DFT results

PBEsol, at the excited state's structure predicts that calcium silicon nitride (I$\bar{4}$2d, No. 122) has an energy gap from the Ce³⁺ 5d level up to the bottom of the conduction band of 1.51 eV.
PBEsol, at the excited state's structure predicts that CaP2O4F4 (C2/c) has an energy gap from the Ce³⁺ 5d level up to the bottom of the conduction band of 1.28 eV.
PBEsol, at the excited state's structure gives KYSiS$_{4}$ (P2$_{1}$, No. 4) an energy gap from the Ce³⁺ 5d level up to the bottom of the conduction band of 0.52 eV.